1. GeSi4C5 in Cm, No. 8, biaxially strained by +1.5% in the (100) plane: DFT-PBE DOS within ~0.2 eV of E_F 0.092 states/eV per atom
2. L12 ScAl3 in Pm-3m, -0.75% biaxial strain in the (001) plane: DFT-PBE DOS within ~0.2 eV of E_F 0.324 states/eV per atom, average v_F 7.223 10⁵ m/s, strain energy 1.242 meV atom⁻¹, ⟨σ_∥⟩ (tension positive) -1.543 GPa
3. ZrHf3N4 in C2/m, No. 12: DFT (r2SCAN) DOS within ~0.2 eV of E_F 0.302 states/eV per atom
4. LaO2 in Fm-3m, No. 225, at a pressure of 4 GPa: rSCAN DOS within ~0.2 eV of E_F 1.783 states/eV per atom, average v_F 1.740 10⁵ m/s
5. HfZrTiN3 in P3m1: vdW-DF-C09 DOS within ~0.2 eV of E_F 0.331 states/eV per atom
6. Ta2S5 in Cmmm, No. 65, at a pressure of 1.5 GPa: revTPSS DOS within ~0.2 eV of E_F 0.519 states/eV per atom
7. In2Zn3Ni3 in Pmm2, No. 25: DFT-PBE DOS within ~0.2 eV of E_F 0.527 states/eV per atom
8. RuVBa2O6 in P4/mmm, No. 123, under +1.2% shear between [100] and [001]: DFT (LDA) DOS within ~0.2 eV of E_F 0.473 states/eV per atom, maximum local spin moment 0.673 μ_B
9. Fe2BiCl, sheet: DFT-PBE DOS within ~0.2 eV of E_F 0.450 states/eV per atom, spin polarization ratio near the Fermi energy 18.13 %, maximum local spin moment 2.457 μ_B
10. TiMoN2 in P-3m1: DFT-PBE (remark: doubtful) DOS within ~0.2 eV of E_F 0.285 states/eV per atom
11. InNi2Sb in Immm, No. 71, at a pressure of 4 GPa: PW91 DOS within ~0.2 eV of E_F 0.540 states/eV per atom, average v_F 4.745 10⁵ m/s
12. LuTi2S4I in P4/mmm: DFT-PBEsol DOS within ~0.2 eV of E_F 0.474 states/eV per atom
13. AlAuLu in F-43m, No. 216: DFT-PBEsol DOS within ~0.2 eV of E_F 1.204 states/eV per atom, average v_F 2.474 10⁵ m/s
14. MgGeSi2P4 in I-4, No. 82: DFT (r2SCAN) DOS within ~0.2 eV of E_F 0.212 states/eV per atom
15. beta-tin-type InSb: r2SCAN+rVV10 DOS within ~0.2 eV of E_F 0.385 states/eV per atom, average v_F 12.56 10⁵ m/s
16. NbW2CN2 in Cm: rev-vdW-DF2 DOS within ~0.2 eV of E_F 0.311 states/eV per atom